First-principles data

atomic F adsorbed on bare tetragonal SrTiO3(001), SrO-ended, coverage of 0.83 nm⁻² by r2SCAN+rVV10 (remark: the real surface's reconstruction is left out) -> shortest interfacial F-Sr bond, adsorbate F to substrate Sr 2.38 angstrom